Computed values

When dissolved Ga in MoP in P-6m2 (chemical potentials bounded by the elemental phases or spontaneous vacancy formation, competing compounds not considered) is calculated with r2SCAN (remark: this method missed its lab check), the equilibrium activation energy for diffusion by the P vacancy mechanism, relative to its most stable site (Mo-rich limit) is 3.75 eV and the Q (V_P mechanism, equilibrium, P-rich, from the most stable site) is 5.16 eV.